Simulation summary

| Compound | System | Method | Remark | Result |
|---|---|---|---|---|
| monoclinic (P21/c) Hf0.5Zr0.5O2 with S on 6.25% of the anion sites | fully relaxed, single Hf16Zr16O60S4 SQS | r2SCAN+rVV10 | - | volumetric mass density 7.954 g/cm^3; effective frequency of the polar phonons 324 cm^-1 |
| gas-phase reaction AlH(CH3)Cl → AlH(CH3) + Cl | - | a collision-limit estimate on CCSD(T)//PBE0-D3(BJ) with Lindemann falloff | not checked against measurements | log10(k_max / s⁻¹) at 300 °C in 100 Pa N2, with k_max an upper bound on the rate constant -29.5 |